Ge8H26Al2N4 in No. 2 | LDA (remark: doubtful: it includes the strain energy of another functional's geometry) | formation enthalpy -0.11 eV/atom
Ir2RhAl4 in No. 166 | r²SCAN | formation enthalpy -0.98 eV/atom
Y3As2 in No. 166 | GGA-PBEsol | formation enthalpy -1.19 eV/atom
Lu3CuSnSe7 in No. 173 | MACE-MPA-0 (machine-learned potential) (remark: doubtful) | formation enthalpy -1.20 eV/atom
GaB3P2Sb2 in No. 38 | r²SCAN | formation enthalpy 0.14 eV/atom
Ni8Ag in No. 139 | MACE-MPA-0 (machine-learned potential) | formation enthalpy 0.11 eV/atom
SrGaBi2 in No. 123 | HSE | formation enthalpy -0.42 eV/atom
TaFeAs in No. 189 | HSE (remark: doubtful: it relaxed to a cell whose proportions differ from the given one's by over 8%) | formation enthalpy -0.27 eV/atom
PdSnS in No. 29 | LAK (remark: doubtful: it includes the strain energy of another functional's geometry) | formation enthalpy -0.45 eV/atom
Ta12AlSi5C6 in No. 189 | PET-OMAD-S (machine-learned potential) | formation enthalpy -0.59 eV/atom
Zr3Ni4Ge2Si2 in No. 71 | HSE | formation enthalpy -0.90 eV/atom
Ti4Mn3Rh in No. 123 | rSCAN | formation enthalpy -0.34 eV/atom
Rb4IrO4 in No. 12 | mBEEF (remark: doubtful: it includes the strain energy of another functional's geometry) | formation enthalpy -1.32 eV/atom
BaSrCdLaTe4 in No. 74, Imma configuration, 100% heteroatomic pairs | SG4 (remark: doubtful: it includes the strain energy of another functional's geometry) | formation enthalpy -1.22 eV/atom
Mg2HgZnS4 in No. 121 | PET-OMat-S+D3(BJ) (machine-learned potential) | formation enthalpy -1.01 eV/atom
WNb2Pt in No. 38 | PET-MAD-S 1.6 (machine-learned potential) | formation enthalpy -0.21 eV/atom